Calculations on H-doped Al Σ5 (210)[001] symmetric tilt grain boundary (fcc) (lowest-energy site, one solute atom per 0.89 nm²) with r²SCAN yield a shortest H–Al interatomic distance involving the solute of 1.77 Å and a H solute Voronoi volume of 12.3 Å³.